DFT results

Compound & Case & Theory & Remark & Quadrupole coupling C_Q of ⁷¹Ga [MHz] & Field-gradient asymmetry η \\
\hline
a-InGaZnO₄ cooled at a rate of 3 × 10¹² K/s & Ga atom (bonded to 4 O; 2.99 Å from the defect) at an O vacancy holding one H (charge -1; as H on metal; the missing O was bonded to 2 Ga and 1 Zn; nearest metals Ga at 1.6 Å, Zn at 1.7 Å, Ga at 2.1 Å, Ga at 3.1 Å and Zn at 3.5 Å) & r²SCAN & such values missed their lab check; a learned potential made the glass; it may ionize in a larger cell; metals trap two of the electrons, and in HSE06 such forms are almost never as stable as charge +1 & -14.4 & 0.81 \\